First-principles data

compound; space group; system; method; remark; result
MgVO3; Cmcm; temperature: 300; HSE06 hybrid DFT; -; "relative weight of the four-phonon channel in the scattering of phonons that carry heat, from HSE06-based Boltzmann transport at 300 K 21.0 %; mean free path above which phonons carry half of the heat at 300 K (Boltzmann transport, HSE06) 76.6 nm"
Hg3GeO4; P1; -; DD-r²SCANH with spin-orbit coupling; -; E_g^dir − E_g (DD-r2SCANH) 0.48 eV
BaCrTeO6; C2; -; r2SCAN meta-GGA; without scattering by spins; "κ_lat along the a axis at 300 K from the phonon Boltzmann equation in r2SCAN 4.00 W/m-K; b-axis κ_l at T = 300 K obtained by solving the BTE with the r²SCAN functional 3.81 W/m-K; r2SCAN BTE lattice thermal conductivity along c at 300 K 2.23 W/m-K; directionally averaged lattice thermal conductivity κ_l at 300 K for a monoisotopic composition (Peierls–Boltzmann equation, r2SCAN) 3.36 W/m-K; κ_L along the highest-κ direction at 300 K (r2SCAN, BTE) 4.00 W/m-K"
TlPaO3; Pm-3m; -; DFT (PBEsol); -; cell volume per atom 16.5 Å3/atom
MgMnTiO4; P4322; -; r²SCAN+U with the gap of HSE06, with independent particles; -; "k (film, λ = 365 nm) 0.37; film refractive index at 365 nm 2.39"
Gd4SiS3; I4/mmm; -; r2SCAN meta-GGA; -; bulk modulus B_0 84 GPa
AgAlO2; Pna21; -; Boltzmann equation in the hybrid HSE06; -; "coherence fraction κ_C/κ_L at 300 K (HSE06, BTE) 22.47 %; κ_L,max/κ_L,min at 300 K (HSE06, BTE) 1.19; κ_L along the lowest-κ_L direction (HSE06, 300 K) 1.97 W/m-K; HSE06 mean relative line width of the phonon modes at 300 K from the Peierls-Boltzmann equation 4.78 %; mean phonon thermal conductivity at 300 K from Boltzmann transport with the HSE06 hybrid functional 2.20 W/m-K"
Cu2InBSe4; I-42m; -; r2SCAN meta-GGA; -; bulk modulus B_0 77 GPa
Y4PtAg3; Im-3m; -; r2SCAN meta-GGA; -; formation energy per atom -0.56 eV per atom
NaScCl4(0 1 0) surface; Pbcn; -; r2SCAN meta-GGA; -; surface energy per unit area 0.19 J/m^2
Rb2Sc2In2O7; P-31m; -; r2SCAN meta-GGA; -; cell volume per atom 15.1 Å3/atom
NdAsO4; P21/c; -; r2SCAN meta-GGA; 4f levels left out; calculated band gap 4.96 eV
Ti3GeO8; P-43m; -; r2SCAN meta-GGA; -; "modulus of rigidity 32 GPa; Young's modulus 91 GPa"
La2Ni2In; P4/mbm; -; r2SCAN meta-GGA; -; "width of the energy window where the principal components of Re ε differ in sign 0.00 eV; C* 1; CIE 1976 lightness (L*) 80; a* value 0.00; CIELAB yellow-blue coordinate b* 1; minimum ħω_p over polarizations 3.34 eV"
AgMgGaTe3; C2221; -; DD-RSH-CAM with spin-orbit coupling; -; calculated E_g^dir − E_g (DD-RSH-CAM) 0.00 eV
MnCu8(3 0 1) surface; I4/mmm; -; r2SCAN meta-GGA; -; work function 4.74 eV